First-principles data

Ba3Pd7In2, (100) surface slab, ≈14-Å-thick layer, indices in the ordered crystal's lattice basis by PBEsol (remark: doubtful: a label or description may not fit the structure that was computed) => cell length a 5.772 Å, unit-cell parameter b 9.372 Å, nearest-neighbor distance averaged over all atoms 2.823 Å, distance between the outermost atomic planes 12.96 Å
Ca2PtNiN [P4/mmm], Pd_Pt, 1/6 substitution by r²SCAN => cell length a 4.971 Å, c-axis length 3.506 Å, avg. dopant–NN distance (8 neighbors) 3.063 Å, ΔV/V (per-atom volumes) 0.198 %